Calculated properties

With r2SCAN, we obtain for a neutral tellurium-on-zinc antisite (Te_{Zn}) (site 2 of 2) in ordered Hg0.5Zn0.5Te in C222, #21 (24-atom cell, from the pure elements) an E_form of 2.6 eV.
Calculations on Hf2Nb3MoN6 (hafnium niobium molybdenum nitride) in Amm2, #38 with r2SCAN yield an a of 5.575 Å, a b-axis length of 3.003 Å, a unit-cell parameter c of 15.55 Å, a ρ of 10.40 g/cm3, an avg. NN distance rNN of 2.193 Å and a mean Hf–neighbor distance (6 nearest neighbors) of 2.255 Å.